Computed values

rutile SnO2, Co(Sn) center, charge +1, spin 1, about C2v symmetry, nucleus: Sn with 6 O at 2.05 to 2.11 Å, 3.7 Å from the atom with the most spin, mean of 4 alike | PBEsol on HSE06 geometries (remark: the ground state is unsure; another electronic state than HSE06's; not a gapped ground state in this method; the isotropic part lacks core polarization) | ¹¹⁹Sn isotropic hyperfine parameter: 9.95 MHz | anisotropic ¹¹⁹Sn hyperfine coupling constant b (A∥ = a + 2b): -0.22 MHz
monoclinic HfO2 in P21/c, S on O's site next to Sn on Hf's site, charge -1, spin 1/2, on the O site with 3 Hf at a mean 2.08 Å, about C1 symmetry, nucleus: Sn with 4 O at 2.04 to 2.27 Å and 1 S at 2.38 Å, part of the defect and with the most spin | DD-PBE0 on HSE06 geometries (remark: this charge is never the stable one; the isotropic part lacks core polarization) | ¹¹⁹Sn isotropic hyperfine parameter: -21474 MHz | anisotropic ¹¹⁹Sn hyperfine coupling constant b (A∥ = a + 2b): -68.4 MHz